DFT results

Q: What does PBEsol on HSE06 geometries give for a scandium substitutional on indium (Sc_{In}) in bixbyite indium oxide (Ia-3, no. 206) (charge +1, spin 1/2, on the In site with 6 O at a mean 2.19 Å, about C1 symmetry, nucleus: In with 5 O at 2.08 to 2.19 Å, 2.52 Å from the atom with the most spin)?
A: The C_Q(¹¹⁵In) is -114 MHz and the N↑ − N↓ in the atom's Voronoi cell is -0.001 electrons.

Task: estimate the r²SCAN on HSE06 geometries result for a vacancy of Ga in InGaZnO4 (P2/m) (Ga and Zn ordered in rows, charge -2, spin 1/2, about Cs symmetry, nucleus: In with 6 O at 2.10 to 2.25 Å, 3.49 Å from the atom with the most spin) (remark: this charge is never the stable one; a lower, rearranged state exists; the state is in doubt).
Answer: C_Q(¹¹⁵In) 184 MHz and N↑ − N↓ in the atom's Voronoi cell -0.001 electrons